First-principles data

r²SCAN gives HfNbMn2 (space group P4/mmm, No. 123) an interband imaginary permittivity ε″ at 0.5 eV of 47, an interband imaginary permittivity ε″ at 0.75 eV of 39, an interband imaginary permittivity ε″ at 1 eV of 32, an interband imaginary permittivity ε″ at 1.25 eV of 28, an interband imaginary permittivity ε″ at 1.5 eV of 28 and an interband imaginary permittivity ε″ at 2 eV of 40.

r2SCAN+rVV10 gives Na(H2S)(SeH) (space group C2/m, No. 12) an average atomic basin volume of sodium from Bader analysis of 10.9 Å3, an average atomic basin volume of hydrogen from Bader analysis of 7.3 Å3, an average atomic basin volume of selenium from Bader analysis of 44.7 Å3 and an average atomic basin volume of sulfur from Bader analysis of 36.7 Å3.

r2SCAN+rVV10 predicts that Pt5IrSe12 (space group C2/m, No. 12) has a plasma energy ħω_p of 1.83 eV, a root mean square (RMS) electron velocity on the Fermi surface of 3.49 ×10⁵ m/s, a ρ0λ product of 53.7 ×10⁻¹⁶ Ω m², a minimum unscreened plasma frequency of 1.29 eV, a max. plasma freq. of 2.06 eV and an electrical resistivity times electron mean free path (ρ·λ) for transport along the best axis of 42.5 ×10⁻¹⁶ Ω m².

r²SCAN gives MgAg6In (space group Amm2, No. 38) a hyperbolic bandwidth of 0.00 eV and an interband ε2 averaged over 800–2500 nm of 36.

r²SCAN gives Pt2Ag4Au3 (space group P-1, No. 2) a DOS at the Fermi level of 0.30 per eV per atom.

r²SCAN predicts that Mn2PdPt (space group I4/mmm, No. 139) has a Mn-projected spin moment magnitude from a calculation with spin-orbit coupling of 4.07 μ_B.

r²SCAN predicts that Ir2FeAl (space group P4/mmm, No. 123) has an optical dielectric constant (real part, 633 nm) of 14 and an imaginary dielectric function ε2(633 nm) of 20.

r2SCAN shifted to the HSE06 gap gives K3NaH4 (space group Cmmm, No. 65) a long-wavelength refractive index of 1.60, an ε∞ of 2.57, a RI at 589 nm of 1.65, a long-wavelength refractive-index anisotropy of 0.002, an optical birefringence at 589 nm of 0.003 and an Abbe number (νd) of 18.